vdW-DF-cx gives WMo in Cmme an electronic DOS in a window of about ±0.2 eV centered on the Fermi energy of 0.555 states/eV per atom and an average Fermi velocity of 7.373 10⁵ m/s.

LDA (VWN)+SOC gives PbGe in F-43m an electronic DOS in a window of about ±0.2 eV centered on the Fermi energy of 0.176 states/eV per atom and an average Fermi velocity of 8.027 10⁵ m/s.